DFT results

Compound; Space group; System; Theory; γ_surf [J/m2]
B₆MgTi₂; P6/mmm, no. 191; (0001) slab; r2SCAN; 1.80
antifluorite Na₂Se; -; (331) slab; r2SCAN+rVV10; 0.42
SSiTe; C2/m, no. 12; (100) slab; r2SCAN+rVV10; 0.12
Si₃Ti₂Zr₃; P6₃/mcm, no. 193; (0001) slab; r2SCAN; 1.97